O8 Re1 Sc1 W1 (space group P3m1) | r2SCAN+rVV10 | volume 15.6 Å³ per atom